{"compound": "gas-phase abstraction Ti(N(CH3)2)3Cp + CH3 → Ti(CH3NCH2)(N(CH3)2)2Cp + CH4", "method": "ωB97X-D3(BJ)", "entropy change from separated reactants to the transition state on the doublet potential energy surface at 298 K and 1 bar [J/(mol K)]": -149.1, "zero-point energy correction to the activation enthalpy from separated reactants (doublet pathway) [kJ/mol]": -1.2}
{"compound": "gas-phase reaction MoF5 + HCOOH → Mo(HCOO)F4 + HF", "method": "ωB97X-D3(BJ)", "entropy change from separated reactants to the transition state on the doublet potential energy surface at 298 K and 1 bar [J/(mol K)]": -170.5, "zero-point energy correction to the activation enthalpy from separated reactants (doublet pathway) [kJ/mol]": 0.7}
{"compound": "vapor-phase protolysis Si(CH3)3(N(CH3)2) + PH3 -> CH3Si(CH3)2PH2 + HN(CH3)2", "method": "ωB97X-D3(BJ)", "entropy change from separated reactants to the transition state on the singlet potential energy surface at 298 K and 1 bar [J/(mol K)]": -161.3, "ΔZPE‡ (singlet, relative to separated reactants) [kJ/mol]": 14.8}
{"compound": "vapor-phase oxidative addition (OA) step Pt(CH3)2(CO)2 + HBr → PtH(CH3)2Br(CO)2", "method": "ωB97X-D3(BJ)", "entropy change from separated reactants to the transition state on the singlet potential energy surface at 298 K and 1 bar [J/(mol K)]": -139.2, "ΔZPE‡ (singlet, relative to separated reactants) [kJ/mol]": 0.6}
{"compound": "gas-phase protolysis Pt(CH3)3Cp + N2H4 → Pt(NH2NH)(CH3)2Cp + CH4", "method": "ωB97X-D3(BJ)", "entropy change from separated reactants to the transition state on the singlet potential energy surface at 298 K and 1 bar [J/(mol K)]": -180.9, "ΔZPE‡ (singlet, relative to separated reactants) [kJ/mol]": -10.8}
{"compound": "the gas-phase protolysis Ti(CH3CH(CH3)O)4 + HCOOH → Ti(CH3CH(CH3)O)3(HCOO) + CH3CH(CH3)OH", "method": "ωB97X-D3(BJ)", "entropy change from separated reactants to the transition state on the singlet potential energy surface at 298 K and 1 bar [J/(mol K)]": -192.6, "ΔZPE‡ (singlet, relative to separated reactants) [kJ/mol]": -2.7}
{"compound": "homogeneous gas-phase reaction of the Zr(N(CH3)2)4 precursor with SiH4 (silylated product Zr(N(CH3)2)3(SiH3), byproduct HN(CH3)2)", "method": "ωB97X-D3(BJ)", "entropy change from separated reactants to the transition state on the singlet potential energy surface at 298 K and 1 bar [J/(mol K)]": -142.1, "ΔZPE‡ (singlet, relative to separated reactants) [kJ/mol]": 1.7}
{"compound": "gas-phase Rh(hfac)(CO)2 + H2O oxidative addition yielding RhH(hfac)(OH)(CO)2", "system": "hfac: hexafluoroacetylacetonate", "method": "ωB97X-D3(BJ)", "entropy change from separated reactants to the transition state on the singlet potential energy surface at 298 K and 1 bar [J/(mol K)]": -131.9, "ΔZPE‡ (singlet, relative to separated reactants) [kJ/mol]": -2.9}
{"compound": "SiH2Cl2 + SiHCl → SiH2ClSiHCl2 (insertion, gas phase)", "method": "ωB97X-D3(BJ)", "entropy change from separated reactants to the transition state on the singlet potential energy surface at 298 K and 1 bar [J/(mol K)]": -165.2, "ΔZPE‡ (singlet, relative to separated reactants) [kJ/mol]": 5.9}
{"compound": "the gas-phase abstraction IrH(PF3)4 + Cl → Ir(PF3)4 + HCl", "method": "ωB97X-D3(BJ)", "entropy change from separated reactants to the transition state on the doublet potential energy surface at 298 K and 1 bar [J/(mol K)]": -121.1, "zero-point energy correction to the activation enthalpy from separated reactants (doublet pathway) [kJ/mol]": -5.0}
{"compound": "gas-phase reaction Mo(cyclo[CH2CHCHCHCHCHCH])(CO)2 + Si(OH)(OSiH3)3 → MoH(OSi(OSiH3)3)(cyclo[CH2CHCHCHCHCHCH])(CO)2", "system": "second reactant: a molecular model of a lone silanol; surface modeled: silica", "method": "ωB97X-D3(BJ)", "entropy change from separated reactants to the transition state on the singlet potential energy surface at 298 K and 1 bar [J/(mol K)]": -215.8, "ΔZPE‡ (singlet, relative to separated reactants) [kJ/mol]": -6.2}
{"compound": "the gas-phase oxidative addition Ru(PhEt) + PH3 → RuH(PhEt)(PH2)", "system": "PhEt: ethylbenzene", "method": "ωB97X-D3(BJ) (ωB97X-V for some structures)", "entropy change from separated reactants to the transition state on the singlet potential energy surface at 298 K and 1 bar [J/(mol K)]": -173.5, "ΔZPE‡ (singlet, relative to separated reactants) [kJ/mol]": 8.7}
{"compound": "gas-phase formation of Re(SiH3)Cl4 and HCl from ReCl5 and SiH4 by silylation", "method": "ωB97X-D3(BJ)", "standard entropy of activation at 298 K (p° = 1 bar) on the triplet surface with respect to infinitely separated reactants [J/(mol K)]": -130.8, "zero-point correction to the triplet barrier height measured from the separated reactants [kJ/mol]": -0.5}
{"compound": "gas-phase silylation Ni(tmeda)Cl2 + SiH4 → Ni(tmeda)(SiH3)Cl + HCl", "system": "tmeda: tetramethylethylenediamine", "method": "ωB97X-D3(BJ)", "standard entropy of activation at 298 K (p° = 1 bar) on the triplet surface with respect to infinitely separated reactants [J/(mol K)]": -147.7, "zero-point correction to the triplet barrier height measured from the separated reactants [kJ/mol]": -0.7}
{"compound": "gas-phase reaction TaBr4F + HF → TaBr3F2 + HBr", "method": "ωB97X-D3(BJ)", "entropy change from separated reactants to the transition state on the singlet potential energy surface at 298 K and 1 bar [J/(mol K)]": -138.6, "ΔZPE‡ (singlet, relative to separated reactants) [kJ/mol]": -5.0}